The initial uptake of tetrakis(dimethylamido)hafnium after the inhibitor methoxytrimethylsilane (100 Pa; a full layer wherever it stays) on bare Ru(0001) versus amorphous HfO2 with 6.7 OH per nm² (precursor at 10 Pa) was studied in transition-state theory on optB88-vdW//r2SCAN+rVV10 (no better than guessing on published processes) (remark: r2SCAN+rVV10 missed its lab check on sticking probabilities; first steps on ideal surfaces, not a film's selectivity; one patch of a glass that a learned potential made; the limits are for a further step that takes 1 s or no time; this approach missed its lab check on selectivity; uptake on HfO2 is rough; uptake on Ru(0001) is rough), where its lower bound on log10(r_uptake on Ru(0001) / r_uptake on HfO2) at 150 °C equals -9.6, its lower bound on log10(r_uptake on Ru(0001) / r_uptake on HfO2) at 250 °C equals -7.7, its upper end of the range of log10(rate on Ru(0001) / rate on HfO2) for uptake at 150 °C equals 3.3 and its upper end of the range of log10(rate on Ru(0001) / rate on HfO2) for uptake at 250 °C equals 2.6.